Computed values

compound & space group & case & method & result & experiment \\
\hline
zinc-blende GaP & F-43m & - & PBE & polycrystalline longitudinal sound velocity 5.954 km s⁻¹; isotropic aggregate VS 3.530 km s⁻¹; Debye temperature from elastic constants 421.9 K & longitudinal speed of sound = 6.32 km/s (298 K), transverse speed of sound = 3.75 km/s, Debye temperature = 445 K (cubic, 300 K) \\
LaNiBN & P4/nmm, no. 129 & (100) facet, 3.8 Å thick & PBE & γ_surf 1.41 J m-2 & - \\
GaAlBAs3 & P3m1 & (11-20) surface, 3.8 Å film & PBE & calculated Eg 1.61 eV & - \\
ScCd3 & P6_3/mmc, no. 194 & (0001) facet, 7.2 Å thick & PET-OMat-S (machine-learned potential) & γ_surf 0.82 J m-2 & - \\